According to rev-vdW-DF2 on r2SCAN+rVV10 geometries, the reaction Al-O + NH3 → Al-NH2 + H-O of one molecule with one Al-O bond in glassy Al$_2$SiO$_5$ (for one 1.7 Å Al–O bond chosen for its low-energy transition state, attacked Al coordinated by 4 O, leaving O by 2 Al, Al–O–Al angle 126°) (remark: the same calculation in r2SCAN+rVV10 missed its lab check on reaction energies; a learned potential made the glass; other bonds change too; the search is unsure in glasses with a metal; the attacked bond doesn't fully break) has a Δ$_r$E relative to the infinitely separated molecule and glass, negative if exoergic of -0.66 eV. At the RPBE//r2SCAN+rVV10 level, the reaction In(CH3)3(g) → In(CH3)2* + CH3* (dissociative adsorption; the two halves go to the two atoms of one dimer) at whichever two nearby dimer atoms give the lowest path (bare Ge and bare Ge) on clean germanium (001) surface with a 2×1 reconstruction (periodic surface cell, 2.56 nm²) (remark: not checked against measurements) shows an energy change on going from the separated reactants to the product of -1.18 eV and a reaction energy relative to the separated reactants, product at the best site found of -1.26 eV. According to r2SCAN+rVV10, the ligand transfer F* + Al(CH3)3 → CH3* + AlF(CH3)2, which hands CH3 to the added Al atom (originally bonded to 5 F; already with 2 CH3 in place of as many F) on α-AlF$_3$ (01$\bar{1}$2) surface with one additional AlF$_3$ unit on it (1.92 nm^2 surface supercell) (remark: not checked against measurements; other bonds change too; the product has a lower form) has a ΔE (separated reactants → separated products) of 1.35 eV and a desorption energy of the product molecule of 2.49 eV. At the HSE06-D3(BJ)//r2SCAN+rVV10 level, the reaction O-H* + SiCl4 → O-SiCl3* + HCl (first ligand exchange) on hydroxylated m-HfO$_2$($\bar{1}$11) slab carrying 2.3 terminal OH, 2.3 bridging OH and 2.3 H$_2$O per square nanometre (slab area 1.31 nm² per cell) (remark: not checked against measurements) shows an overall reaction energy at the most favourable site found (isolated reactants → isolated products) of -0.97 eV. According to r2SCAN+rVV10//rev-vdW-DF2, the elementary step CH$_3$CCHC(CH$_2$)O* → CH$_2$CCHC(CH$_2$)O* + H* on the Al/Cu-terminated η2-CuAl(001) surface, with cell axes ordered b < c < a (remark: not checked against measurements) has a reaction energy for separately adsorbed reactants and products of 0.44 eV. According to r2SCAN+rVV10, the reaction O-H* + O-SiH(NMe2)2* → (O)2SiH(NMe2)* + HNMe2 (later ligand exchange; following O-H* + SiH(NMe2)3 → O-SiH(NMe2)2* + HNMe2; the grafted Si is bonded to one O of the surface) on hydroxylated (0001) surface of α-Al$_2$O$_3$ with a bridging OH density of 15.3 nm⁻² (periodic surface cell, 1.37 nm²) (remark: not checked against measurements; other bonds change too) has an energy change of reaction, final state = separated products of 0.65 eV. At the RPBE//rev-vdW-DF2 level, the reaction HCOOH* → COOH* + H* on Mo(321) precovered with 1.8 acac per nm² (1.67 nm² cell, acac: acetylacetonate) (remark: not checked against measurements; the layer has a lower arrangement that the search missed) shows a reaction energy for separately adsorbed reactants and products of -0.23 eV. According to rev-vdW-DF2 on r2SCAN+rVV10 geometries, the reaction Se-Se + HBr → Se-Br + H-Se of one molecule with one Se-Se bond in glassy GeSe$_2$ (at one 2.41 Å bond picked for a low transition state, with the attacked Se bonded to 1 Ge and 1 Se, and the leaving Se to 1 Ge and 1 Se at an angle of 86° to the bond) (remark: the same calculation in r2SCAN+rVV10 missed its lab check on reaction energies; a learned potential made the glass) has a Δ$_r$E relative to the infinitely separated molecule and glass, negative if exoergic of 0.48 eV. According to r2SCAN+rVV10//rev-vdW-DF2, the dissociation of adsorbed HCOOH into adsorbed COOH and H on CH$_2$CHCH$_2$-precovered Ir(111) (2.9 CH$_2$CHCH$_2$ per nm²) (cell cross-section 1.03 nm^2) (remark: not checked against measurements) has a reaction energy for separately adsorbed reactants and products of -1.01 eV. At the RPBE//rev-vdW-DF2 level, the decomposition of surface-bound CH$_2$CHCCH to surface-bound CHCHCCH and hydrogen adatom on Rh(100) (remark: not checked against measurements) shows a reaction energy for separately adsorbed reactants and products of -0.03 eV. At the optB88-vdW//rev-vdW-DF2 level, dissociation of adsorbed HCN into CN* and H* on Al-terminated NiAl(100) (remark: not checked against measurements) shows a reaction energy for separately adsorbed reactants and products of 0.18 eV. At the rev-vdW-DF2 level, the reaction Ti(Cp)* + H* → Ti* + CpH* on Si/Ti-terminated Ti5Si3(0001) (remark: this method puts whole depositions too far uphill; the program warned about an electronic state) shows a reaction energy for separately adsorbed reactants and products of 1.86 eV. At the rev-vdW-DF2 on r2SCAN+rVV10 geometries level, the reaction Si-O + CH3OH → Si-OCH3 + H-O of one molecule with one Si-O bond in amorphous SiOC (9 at.% C, no H, modeled as Si$_{42}$C$_{10}$O$_{64}$) (for one representative 1.63 Å Si–O bond, attacked Si coordinated by 4 O, leaving O by 2 Si, Si–O–Si angle 134°) (remark: the same calculation in r2SCAN+rVV10 missed its lab check on reaction energies; the glass is a bond-switching model) shows a Δ$_r$E relative to the infinitely separated molecule and glass, negative if exoergic of 0.86 eV. At the RPBE//rev-vdW-DF2 level, the reaction Zr(C2H5)Br3* → Zr(C2H4)Br3* + H* on Al-terminated D023-ZrAl3(110) (remark: this method puts whole depositions too far uphill) shows a reaction energy for separately adsorbed reactants and products of 0.04 eV. According to rev-vdW-DF2, the reaction H2* → 2 H* on Al-terminated γ-TiAl(110) precovered with 7.3 I per nm² (cell cross-section 1.37 nm^2) (remark: not checked against measurements; the surface itself rearranges; the layer rearranges into a lower form than its reference; an adsorbed state may be short-lived; the search may have missed a lower arrangement of the layer; may include a further rebuilding of the surface) has a reaction energy for separately adsorbed reactants and products of -1.92 eV. At the RPBE//rev-vdW-DF2 level, amidinate transfer from Al(Me-amd)Cl* to the Al/Ru-terminated RuAl(110) surface to give AlCl* and Me-amd* (Me-amd: N,N'-dimethylacetamidinate) (remark: this method puts whole depositions too far uphill) shows a reaction energy for separately adsorbed reactants and products of -0.01 eV. According to RPBE//rev-vdW-DF2, the reaction CH2N* → HCN* + H* on Co/Si-terminated CoSi2(110) (remark: not checked against measurements) has a reaction energy for separately adsorbed reactants and products of 0.56 eV. At the optB88-vdW//rev-vdW-DF2 level, the decomposition of SiHCl$_3$* to SiHCl$_2$* + Cl* over silicon-terminated tetragonal MoSi$_2$(112) with preadsorbed molybdenum (19.4 atoms/nm²) (cell cross-section 1.24 nm^2) (remark: not checked against measurements; an adsorbed state may be short-lived; it may split as it lands; the surface itself rearranges; the layer rearranges into a lower form than its reference; a pose with a barely broken bond is lower) shows a reaction energy for separately adsorbed reactants and products of -3.24 eV. According to rev-vdW-DF2, the fragmentation of adsorbed SiI$_3$CH$_3$ into CH$_3$ and SiI$_3$ adspecies on Si-terminated Mo$_5$Si$_3$(110) (remark: not checked against measurements) has a reaction energy for separately adsorbed reactants and products of -1.08 eV. According to r2SCAN+rVV10//rev-vdW-DF2, C$_2$H$_2$* dissociation to CHC* and H* on C54-phase TiSi$_2$(131) with mixed Si/Ti termination (indexed with a < b < c) (remark: not checked against measurements) has a reaction energy for separately adsorbed reactants and products of 0.66 eV. At the optB88-vdW//rev-vdW-DF2 level, the reaction CH3NH* → CH3* + NH* on Pt(111) (remark: not checked against measurements) shows a reaction energy for separately adsorbed reactants and products of -0.21 eV. According to rev-vdW-DF2, the reaction Mo(NH2)Cl5* + H* → Mo(NH2)Cl4* + HCl* on Mo/N-terminated β-Mo2N(001) (remark: this method puts whole depositions too far uphill) has a reaction energy for separately adsorbed reactants and products of -1.08 eV. At the optB88-vdW//rev-vdW-DF2 level, the dissociation of adsorbed N$_2$O into adsorbed NO and N on C$_2$H$_5$-precovered Ru(0001) (4.9 C$_2$H$_5$ per nm²) (cell cross-section 1.02 nm^2) (remark: not checked against measurements; the layer has a lower arrangement that the search missed; the search may have missed a lower arrangement of the layer) shows a reaction energy for separately adsorbed reactants and products of -2.21 eV. According to rev-vdW-DF2//r2SCAN+rVV10, the ligand transfer Cl* + Sn(acac)2 → acac* + SnCl(acac), which hands acac to a top Cu atom (originally bonded to 4 Cl) on CuCl2(001) (1.67 nm² cell) (remark: not checked against measurements; a lower magnetic state may exist; its electronic state is in doubt; the product has a lower form) has a ΔE (separated reactants → separated products) of 1.73 eV.